Task: estimate the RPA@PBEsol//r2SCAN+rVV10 result for CH4 adsorbed on α-quartz SiO2(0001) with 9.7 geminal silanols per nm² (coverage 0.70 per nm², intact) (remark: the same calculation in CCSD(T)-corrected RPA+rSE missed its lab check).
Answer: adsorption energy (negative if bound) -0.08 eV